DFT results

Q: What does PBEsol give for monoclinic Mg5ZnO6 (magnesium zinc oxide) [C2/m] (under uniaxial strain of -1.2% in the [100] direction)?
A: The lattice parameter along the a axis is 12.85 Å, the b-axis length is 2.997 Å, the c-axis lattice parameter is 5.983 Å, the volumetric mass density is 4.189 g/cm^3, the mean nearest-neighbor separation is 2.081 Å and the shortest Zn–X distance (X in the first shell) is 2.104 Å.

Q: What does r2SCAN give for orthorhombic ordered Hf0.75Ti0.25O2 [Cmmm]?
A: The lattice parameter along the a axis is 7.031 Å, the b-axis length is 9.962 Å, the c-axis lattice parameter is 3.529 Å, the volumetric mass density is 9.557 g/cm^3 and the mean nearest-neighbor separation is 2.133 Å.

Q: What does PBE give for trigonal ordered Ge0.625Si0.375 [P3m1]?
A: The lattice parameter along the a axis is 3.986 Å, the c-axis lattice parameter is 13.09 Å, the volumetric mass density is 4.125 g/cm^3, the mean nearest-neighbor separation is 2.431 Å, the shortest Si–X distance (X in the first shell) is 2.393 Å and the longest Si bond length in the first coordination shell is 2.439 Å.

Task: estimate the PBEsol result for orthorhombic CrNbS4 (chromium niobium sulfide) [Cmmm] (-0.75% (001) biaxial strain).
Answer: lattice parameter along the a axis 7.964 Å, b-axis length 8.088 Å, c-axis lattice parameter 3.378 Å, volumetric mass density 4.169 g/cm^3, mean nearest-neighbor separation 2.319 Å and shortest Cr–X distance (X in the first shell) 2.281 Å